* Ta5Cr (#65), (100) surface, d_slab = 9.2 Å: SevenNet-l3i5 (machine-learned potential) E_surf 1.85 J m-2
* CoNi5 (#123), (110) surface, d_slab = 3.5 Å: EAM (force field) E_surf 2.44 J m-2
* HfZr4C4N (#139), (001) surface, d_slab = 11.6 Å: r²SCAN E_surf 1.84 J m-2
* Nb2TiC3 (#12), (010) surface, d_slab = 4.7 Å: r2SCAN+D3(BJ) E_surf 3.97 J m-2
* HfZrSn (Pnma), (010) surface, 9.6 Å film: HSE06 (remark: doubtful: it includes the strain energy of another functional's geometry) E_surf 1.73 J m-2
* hafnium monosulfide (#109), (100) surface, d_slab = 11.8 Å: LDA (remark: doubtful: it includes the strain energy of another functional's geometry) E_surf 2.01 J m-2
* Nb4VC5 (#12), (110) surface, d_slab = 11.8 Å: HSE06 (remark: doubtful: it includes the strain energy of another functional's geometry) E_surf 3.16 J m-2
* Sc4RhGa3 (#123), (110) surface, d_slab = 7.0 Å: HSE06 (remark: doubtful: it includes the strain energy of another functional's geometry) E_surf 1.37 J m-2
* Pt8Ni (#139), (100) surface, d_slab = 4.1 Å: EAM (force field) E_surf 2.69 J m-2
* ordered GeS0.5Te0.5 (#11), (110) surface, d_slab = 6.6 Å: r²SCAN E_surf 0.15 J m-2
* MgSc5Ir4 (#123), (110) surface, d_slab = 6.6 Å: optB88-vdW (remark: doubtful: it includes the strain energy of another functional's geometry) E_surf 1.68 J m-2
* Pb5SnS4Se2 (P-3m1), (10-10) surface, 7.3 Å film: PET-OMat-S (machine-learned potential) E_surf 0.29 J m-2